DFT results

crystal	system	theory	Hirshfeld spin population on the C atom that bears no H	Hirshfeld spin population on the S atom
gaseous StBu	name: tert-butanethiyl radical	ωB97X-D3(BJ)	0.03	0.90